First-principles data

Q: What does HISS give for the (110) facet of Sc3Rh2Al (space group P4/mmm) (6.8 Å thick film)?
A: The work function is 4.0 eV.

Q: What does MS-B86bl give for a 2D form of MoReS3Te (space group Pmn2_1) (layer number N = 1) (remark: doubtful)?
A: The work function is 4.4 eV.

Task: estimate the SCAN+rVV10 result for the (10-10) facet of Y3Rh2PdIn3 (space group P-62m) (12.9 Å thick film).
Answer: work function 3.5 eV

Task: estimate the HSE06+D3(BJ) result for a 2D form of NbSn2S6 (space group R-3) (2L) (remark: doubtful: the cells may differ in a second way, such as a distortion that only some of them made, so their differences needn't come from the stated change).
Answer: work function 6.0 eV

Q: What does GGA-PBEsol give for the (001) surface of HgSn3SbAs (space group P21/m) (8.9 Å film)?
A: The work function is 4.2 eV.

Q: What does DFT-LDA give for the (10-10) facet of TiMoC2 (space group R-3m) (5.3 Å thick film)?
A: The work function is 4.4 eV.

Q: What does r²SCAN+SOC give for the (11-20) facet of BaSbAs (space group P3m1) (7.2 Å thick film)?
A: The work function is 3.1 eV.

Q: What does GGA-PBEsol give for the (101) facet of ScNi2Cu4 (space group I4/mmm) (3.7 Å thick film)?
A: The work function is 4.8 eV.

Q: What does rMS-RPBEl give for the (110) facet of TaPtAl (space group F-43m) (10.6 Å thick film)?
A: The work function is 4.1 eV.

Q: What does GGA-PBEsol give for the (100) facet of BaAgCuSb2 (space group P4/nmm) (9.4 Å thick film)?
A: The work function is 3.9 eV.

Q: What does r2SCAN meta-GGA give for the (111) facet of La6CSb2 (space group Fm-3m) (5.8 Å thick film)?
A: The work function is 2.8 eV.

Q: What does r2SCAN meta-GGA give for the (10-10) facet of Rh5Co (space group P-3m1) (4.6 Å thick film)?
A: The work function is 4.8 eV.

Task: estimate the HISS result for the (11-20) facet of Ti4SnN2O (space group P-6m2) (6.1 Å thick film).
Answer: work function 3.5 eV

Task: estimate the r2SCAN meta-GGA result for the (100) facet of LaRu2SiAs (space group I4mm) (10.5 Å thick film).
Answer: work function 4.0 eV

Task: estimate the HSE06 hybrid DFT result for nitrogen substituting for selenium (site 4 of 5) in a sheet of ordered PtS0.75Se1.25 (20% N doping) (remark: doubtful).
Answer: work function 5.2 eV

Q: What does r2SCAN meta-GGA give for a (001) slab of Au2Ag8Zn (thickness ≈ 12 Å, indices referred to the ordered cell, Mg substituted for the outermost Ag)?
A: The work function is 3.7 eV.